DFT results

Formula	Space group	Theory	Bulk elastic modulus [GPa]
Sc₄C₃N	Pm-3m	r²SCAN+D3(BJ)	175
In₅PAs₃Sb	R3m	PET-MAD-S 1.6 (machine-learned potential)	54
SnCs₄Te₄	P-43m	PET-OMAD-S (machine-learned potential)	9
Al₃GaPSb₃	Cm	GGA-PBEsol	59